| crystal | space group | method | B0 [GPa] |
|---|---|---|---|
| Au4AgGa | Cmmm | MACE-MPA-0 (machine-learned potential) | 107 |
| CsGeN | P4/nmm | PET-MAD-S 1.6+D3(BJ) (machine-learned potential) | 11 |